At the r2SCAN+rVV10 level, O(ads) on bare Ru(10-10), atomic adsorption (coverage 1.09 per nm²) shows a net atoms-in-molecules (Bader) charge on the adsorbate of -0.89 e, a ΔWF on adsorption of 0.14 eV and a size of the Hirshfeld-partitioned spin moment on the adsorbed species of 0.00 μ_B.
At the r2SCAN+rVV10 level, NiCp2 adsorbed on bare Mo(110) (coverage 0.89 per nm², intact) (remark: partly dissociated, with a bond stretched by over 18%; at best metastable, as a reacted form is lower in r2SCAN+rVV10) shows a net atoms-in-molecules (Bader) charge on the adsorbate of -1.76 e, a ΔWF on adsorption of -1.13 eV and a size of the Hirshfeld-partitioned spin moment on the adsorbed species of 0.00 μ_B.